Simulation summary

When Cd2SbCl in P3m1 is calculated with PBE, the lowest optical-branch frequency at the BZ center (negative for an imaginary mode) is 29.56 cm⁻¹.